DFT results

r2SCAN+rVV10 gives the reaction N-H* + SiMe3(NMe2) → N-SiMe3* + HNMe2 (first ligand exchange) on aminated monoclinic HfO2(001), with 3.8 bridging NH2 and 3.8 bridging OH per nm² (1.06 nm² cell) a difference in zero-point energy between the transition state and the adsorbed state of -0.02 eV, a ZPE contribution to the saddle-point energy relative to the separated reactants of -0.01 eV, a change in zero-point energy on adsorption, before reaction of 0.01 eV and a change in zero-point energy from the separated reactants to the separated products of 0.03 eV.